Computed values

At the GAM level, the (010) surface of CaIrIn2 [Cmcm] (10.4 Å film) (remark: doubtful) shows an electronic density of states near the Fermi level (within about 0.2 eV) of 0.527 states/eV per atom.
At the DFT-LDA level, Nb3Rh7 (100) [C2/m] (film 20.6 angstroms in thickness) shows an electronic density of states near the Fermi level (within about 0.2 eV) of 0.727 states/eV per atom.
At the r2SCAN meta-GGA level, the (100) surface of CrIr [Cmmm] (5.7 Å film) (remark: doubtful) shows a vacuum work function of 4.48 eV.
According to PBEsol+DMFT, a two-dimensional structure of NiO2 [P6_3mc] (1 layer thick) has a largest screened d-shell local moment in the paramagnetic phase of 0.000 Bohr magnetons and a largest instantaneous d-shell moment m_inst of 1.190 Bohr magnetons.
According to TPSS, a neutral vacant strontium site (VSr) in BaSr2Ti3O9 [P4/mmm] (supercell of 30 atoms) has a total magnetization of the cell of 1.927 Bohr magnetons and a largest on-site spin moment of 0.154 Bohr magnetons.
At the r2SCAN+rVV10 level, a neutral vacant sulfur site (VS) in Na6S2O9 [I4/mmm] (supercell of 34 atoms) shows a total magnetization of the cell of 6 Bohr magnetons and a largest on-site spin moment of 1.273 Bohr magnetons.
At the HSE06+D3(BJ) level, TiSe2 [C2/m] shows an electronic density of states near the Fermi level (within about 0.4 eV) of 0.140 states/eV per atom.
At the HISS level, a film, in (110) orientation, of Ti5Ru3 (~9 Å thick, outermost Ru replaced by Mn) shows a vacuum work function of 4.55 eV.
According to HSE06 hybrid DFT, BeZn2SSe2 (100) [Imm2] (film 5.7 angstroms in thickness) has an EA of 3.53 eV.
According to r2SCAN meta-GGA, MgYNi2Si2 (11-20) [P-3m1] (film 8.1 angstroms in thickness) has a mean nearest-neighbor separation of 2.443 Å, a slab thickness between the outermost nuclei of 6.612 Å and a min. internuclear distance of 2.270 Å.
According to r2SCAN meta-GGA, Sr4Cu4SbAs3 [I4mm] has an electronic density of states near the Fermi level (within about 0.4 eV) of 0.082 states/eV per atom and a SrCuAs–SrCuSb mixing energy (P4/nmm endmembers as reference) of 9.506 meV atom⁻¹.
At the HSE06 hybrid DFT level, Zr4CoGa [P4/mcc] shows an electronic density of states near the Fermi level (within about 0.4 eV) of 0.975 states/eV per atom.
At the DFT (PBEsol) level, CoNi2Cu3 [Pm] shows a V/N of 10.8 Å³/atom.
According to r2SCAN meta-GGA, Co5NiB2 [C2] has an electronic density of states near the Fermi level (within about 0.4 eV) of 0.713 states/eV per atom, a spin polarization near the Fermi level of -51.39 % and a largest on-site spin moment of 1.770 Bohr magnetons.
According to DFT-LDA, the (001) surface of Fe4B3 [C2/c] (11.1 Å film) has a vacuum work function of 4.67 eV.
According to HISS, CuBiO3 (001) [P2_1/c] (film 4.2 angstroms in thickness) has a calculated Eg^dir of 2.693 eV.